First-principles data

[r2SCAN] Mg₂GeO₄ (space group Imma, No. 74): theoretical energy gap = 3.80 eV; vs measured: Mg2GeO4 (spinel, Fd-3m): optical gap 5.1 eV (film, spectroscopic ellipsometry)
[PBEsol] NaBi2TaO6 (space group R3), -3% biaxial strain in the (10-10) plane: low-frequency dielectric constant = 27.1
[r²SCAN+D3(BJ)] CsRbIBr (space group Imm2): hole conductivity effective mass (directional harmonic mean) = 1.453 mₑ
[r2SCAN] La2Mn2O3Te2 (space group I4/mmm): average volume per atom = 20.1 Å³/atom
[r2SCAN] GaAl₂N₃ (space group P3m1, No. 156), biaxial ε∥ = -1%, (0001) plane: unit-cell parameter a = 3.090 Å, c lattice constant = 7.676 Å, density = 4.337 g/cm³, average nearest-neighbor distance = 1.890 Å, shortest Ga nearest-neighbour distance = 1.919 Å, maximum first-shell bond length around gallium = 1.957 Å
[HSE06] FeCo₄Ge₃ (space group P4/mmm, No. 123): density of electronic states g(E) within roughly 0.2 eV on either side of the Fermi level = 0.193 states/eV per atom, spin polarisation of the electronic states near the Fermi level = 39.24 %, largest on-site spin moment = 3.369 μB
[r2SCAN] ZrPt2Zn (space group Fm-3m): density of electronic states g(E) within roughly 0.2 eV on either side of the Fermi level = 0.470 states/eV per atom, mean magnitude of the group velocity on the Fermi surface = 7.328 10⁵ m/s, direction-averaged Drude plasma frequency = 6.178 eV, direction-averaged ρλ = 9.477 10⁻¹⁶ Ω m²
[HSE06] wurtzite Si₀.₅Ge₀.₅ (space group P6₃mc, No. 186): lowest zone-center optical phonon frequency (negative if imaginary) = 77.05 cm⁻¹
[r2SCAN] Ga7P2As4Sb (space group R3m): formation energy = -0.41 eV atom⁻¹
[HSE06] Hf₂PtNiGe₂ (space group R3m, No. 160) (remark: without LO-TO splitting): top zone-centre optical mode = 244 cm⁻¹
[r2SCAN] Ca₄AsSeSCl (space group I-4m2, No. 119), ε_[100] = +1%, uniaxial: strain energy = 0.831 meV per atom, uniaxial tensile stress (negative in compression) = 1.037 GPa
[r²SCAN0] MgZn₂S₃ (space group I-4m2, No. 119): theoretical direct gap Eg,dir = 4.648 eV
[PBEsol] SrLaPt₂Ga₂ (space group P-3m1, No. 164): single-crystal elastic constant C33 = 72.75 GPa, single-crystal elastic constant C44 = 23.30 GPa, direction-averaged Drude plasma frequency = 4.553 eV, Drude ħω_p (ab-plane component) = 5.011 eV, Drude plasma energy ħω_p along the c axis = 3.458 eV, direction-averaged ρλ = 14.22 10⁻¹⁶ Ω m²
[r2SCAN] SrCu (space group R-3m, No. 166), ε_[0001] = -3%, uniaxial: density of electronic states g(E) within roughly 0.2 eV on either side of the Fermi level = 0.538 states/eV per atom, mean magnitude of the group velocity on the Fermi surface = 5.098 10⁵ m/s, strain energy = 3.163 meV per atom, uniaxial tensile stress (negative in compression) = -1.052 GPa
[HSE06+D3(BJ)] Sn₂Pt₂S₆TeSe (space group Cm, No. 8): average volume per atom = 20.9 Å³/atom
[r²SCAN+rVV10] Cd₃NCl₂I (space group Pm, No. 6): average distance from the Cd site to its first coordination shell = 2.152 Å
[PET-OMat-S (machine-learned potential)] CuNiP (space group P4/nmm, No. 129) (remark: without LO-TO splitting): top zone-centre optical mode = 392 cm⁻¹
[r2SCAN] Ra₃SrS₄ (space group Cmmm, No. 65) (remark: without LO-TO splitting): top zone-centre optical mode = 239 cm⁻¹
[r2SCAN] cubic perovskite KTaO₃, biaxial ε∥ = +1.5%, (110) plane: strain energy = 6.961 meV per atom, mean in-plane stress σ∥ (positive = tensile) = 5.973 GPa
[DD-RSH-CAM] MgCd₂BeSe₄ (space group Pm, No. 6), in the unit cell of MgCd₂BeS₄: theoretical energy gap = 3.18 eV
[optB88-vdW] Ba₂Ag₂SeTeF₂ (space group P4mm, No. 99): average volume per atom = 24.4 Å³/atom
[SCAN] ordered TiSi₀.₅Ge₁.₅ (space group Amm2, No. 38): theoretical energy gap = 0.00 eV
[BEEF-vdW] Cu2SnGaP4 (space group I-4): formation energy = -0.01 eV atom⁻¹
[PBEsol] Mg₂CuGaSe₄ (space group I-42m, No. 121), ε_[110] = +1.6%, uniaxial: strain energy = 1.153 meV per atom, uniaxial tensile stress (negative in compression) = 0.965 GPa